- InGaZnO4 with an amorphous structure, Zn atom (bonded to 5 O; 2.80 Å from the defect) at interstitial H (charge +1; as a hydroxyl; nearest metals Ga at 2.4 Å, Zn at 2.5 Å, Zn at 2.7 Å, Zn at 2.8 Å and Ga at 2.9 Å): r2SCAN (remark: not checked against measurements; a learned potential made the glass; includes a lasting rearrangement of the glass; without the cell's charged background, about 0.2 eV higher per unit of positive charge; with the core hole its sign may differ) initial-state Zn 1s core-level binding energy shift relative to the Zn average in the defect-free film 0.13 eV, change in the atom's initial-state Zn 1s binding energy on introducing the defect 0.05 eV